Computed values

1. GaAl2N3 (space group P3m1, #156), -1% equibiaxial strain in (11-20): PBEsol out-of-plane strain normal to (11-20) 0.550 %
2. α-GeTe, -0.8% equibiaxial strain in (11-20): PBEsol out-of-plane strain normal to (11-20) 0.358 %
3. InGa2N2As (space group P3m1, #156), -3% equibiaxial strain in (11-20): PBEsol out-of-plane strain normal to (11-20) 2.576 %
4. CoCuAl3 (space group P3m1), +2% biaxial strain in the (11-20) plane: PBEsol out-of-plane strain normal to (11-20) -1.203 %